Calculated properties

HISS predicts that V_N near the interfaces of SiO2 on polar-terminated Al0.25Ga0.75N (3.2 Å deep in Al0.25Ga0.75N from interface 2, the N-polar (000-1) face of Al0.25Ga0.75N in contact with SiO2, coordinated by 2 Al and 2 Ga) (remark: one site in one model; shallow levels aren't counted; includes a wider rearrangement of the stack) has an equilibrium trap charge state with the Fermi level at Ev of Al0.25Ga0.75N of 3 e and a stable charge state for the Fermi level at the Al0.25Ga0.75N conduction band minimum of -1 e.

TASK gives a Ga dangling bond (backed by three N) after O addition, near the Al2O3/Al0.25Ga0.75N(0001) interface (in the Al0.25Ga0.75N, 0.8 Å away from interface 1 with Al2O3, gallium face (0001)) (remark: one site in one model; shallow levels aren't counted; a lower structure may be missing; the passivant also bonds to other atoms) an equilibrium trap charge state with the Fermi level at Ev of Al0.25Ga0.75N of 1 e and a stable charge state for the Fermi level at the Al0.25Ga0.75N conduction band minimum of -1 e.

DFT-HSE06 gives an Al vacancy near the interface of Si3N4 on the polar faces of Al0.25Ga0.75N (5.8 Å into the Al0.25Ga0.75N from interface 1, the metal face, (0001), of Al0.25Ga0.75N against Si3N4, at a site bonded to 4 N) (remark: one site in one model; shallow levels aren't counted; the defect moves or rebonds away from this site) an equilibrium trap charge state with the Fermi level at Ev of Al0.25Ga0.75N of 4 e and a stable charge state for the Fermi level at the Al0.25Ga0.75N conduction band minimum of -3 e.